V4Pd4AgAu3 [C2, No. 5], +1% biaxial strain in the (001) plane, other dimensions held by DFT-PBEsol (remark: doubtful) → mean distance to the nearest neighbour 2.711 Å, shortest distance from V to its first shell of neighbours 2.707 Å, longest distance from V to its first shell of neighbours 2.837 Å
TaCo2B4 [Immm] by r2SCAN-L → volume 8.4 Å³ per atom
Co2Pt5Ni5 [C2/m, No. 12] by hybrid DFT (HSE06) → net magnetic moment 0.89 μB per atom
Ca2SnO4 [Pbam, No. 55], +3% biaxial strain in the (010) plane, other dimensions held by DFT-PBEsol → mean electron effective mass 0.35 electron masses